Computed values

With DFT-r2SCAN, we obtain for ZnAu₂Y₆ (Immm) a real permittivity ε′ at 633 nm of -5.9 and an ε″(633 nm) of 17.
With DFT-r2SCAN, we obtain for Na₄GeO₃ (Cc) a r2SCAN band gap without spin-orbit coupling of 2.24 eV.